{"formula": "Sb3AsO4F4", "sg": "P1", "xc": "WC", "remark": "doubtful: it includes the strain energy of another functional's geometry", "energy of mixing from AsOF and SbOF in the P21 structure [meV/atom]": 24.02}